formula; symmetry; case; theory; remark; a_iso(⁷³Ge) [MHz]; anisotropic ⁷³Ge hyperfine coupling constant b (A∥ = a + 2b) [MHz]
germanium; -; Ti interstitial defect, at the measured lattice, charge +2, spin 1, about C3v symmetry, nucleus: Ge with 4 Ge at 2.45 to 2.57 Å and 1 Ti at 2.83 Å, 2.83 Å from the atom with the most spin, mean of 3 alike; r2SCAN on HSE06 geometries; "a mean over unlike nuclei or directions; the isotropic part lacks core polarization"; 0.84; -0.75
rutile germanium dioxide; P42/mnm, tetragonal; Ag replacing Ge, charge -1, spin 1, about D2h symmetry, nucleus: Ge with 6 O at 1.84 to 1.92 Å, 3.44 Å from the atom with the most spin, mean of 4 alike; DD-PBE0 on HSE06 geometries; the isotropic part lacks core polarization; 0.46; -0.12
zincblende SiGe; F-43m, cubic; Se replacing Si, an ordered alloy, charge +1, spin 1/2, about Td symmetry, nucleus: Ge with 3 Si at 2.38 to 2.39 Å and 1 Se at 2.60 Å, with the most spin, mean of 4 alike; PBEsol on HSE06 geometries; the isotropic part lacks core polarization; -9.93; -5.44
cubic diamond (carbon); -; Ge on a lattice site neighboring Mg on a lattice site, charge -1, spin 1/2, about Cs symmetry, nucleus: Ge with 4 C at 1.86 to 2.01 Å and 1 Mg at 2.25 Å, part of the defect, 2.01 Å from the atom with the most spin; DD-PBE0 on HSE06 geometries; the isotropic part lacks core polarization; -10.6; -1.26